r2SCAN meta-GGA predicts that Cl substituting for Si at the coincidence interface of Si-terminated NiSi2(111) with Ti-terminated TiN(111) (interfacial solute density of one atom per 0.88 nm², 7:12 surface cells in coincidence at 10.9°, TiN side strained by -2.8% and -2.8%) (remark: not checked against measurements; an idealized interface, with no sites tried inside the TiN; the conductor would break within itself first) has a free-surface segregation energy (substitutional, bulk NiSi2 reference, solute on the NiSi2 fracture face, negative = binding) of -3.06 eV.